Simulation summary

| crystal | case | theory | remark | number of broken back bonds per cell |
|---|---|---|---|---|
| clean p(2×2)-reconstructed Si(100) surface with asymmetric (buckled) dimers after uptake of 0.8 HBr/nm² | 1.18 nm² surface cell | r2SCAN+rVV10 | - | 0.0 |
| initially bare monoclinic HfO2(-111), after replacing 6.9 O per nm² by 2 Br each | 1.31 nm² cell | r2SCAN+rVV10 | a rebuilt layer, which a real surface needn't reach | 4 |
| Pd(110) slab, initially bare, with Cl surface coverage of 7.0 atoms per square nanometre | 0.86 nm² surface cell | r2SCAN+rVV10 | its electronic state is in doubt; r2SCAN+rVV10's magnetism here may be an artefact | 0.0 |
| initially clean β-Si3N4(10-10) surface with 2 N replaced by 3 O at each of 1.5 sites per nm² | 1.32 nm² surface cell | r2SCAN+rVV10 | a rebuilt layer, which a real surface needn't reach | 3 |
| hydroxylated β-Ga2O3(010), with 5.8 terminal OH and 5.8 bridging OH per nm², after replacing 8.7 OH per nm² by Cl | 1.37 nm² cell | r2SCAN+rVV10 | a rebuilt layer, which a real surface needn't reach | 3 |
| initially unpassivated, dimerized germanium (100) in the buckled p(2×2) structure, after adsorbing 6.3 nitrogen atoms per nm² | 1.28 nm² surface cell | r2SCAN+rVV10 | a rebuilt layer, which a real surface needn't reach | 16 |
| initially bare anatase TiO2(101), after adsorbing 1.7 HCl per nm² | 1.16 nm² cell | r2SCAN+rVV10 | - | 0.0 |
| initially bare MgO(100), after adsorbing 5.7 HF per nm² | 1.41 nm² cell | r2SCAN+rVV10 | a rebuilt layer, which a real surface needn't reach | 22 |